We ran r2SCAN on nickel impurity at the CSL Σ9 (221)[1-10] symmetric tilt boundary in fcc copper (most open Cu substitutional site, solute coverage 1/0.77 nm⁻²) (remark: this method missed its lab check) and found that its solute segregation energy, referenced to a substitutional site in bulk Cu (negative values favour segregation) is 0.09 eV.